DFT results

hybrid DFT (HSE06) run on Mg-Ta-Ir compound MgTaIr2 (space group No. 225) finished: calculated band gap = 0.0 eV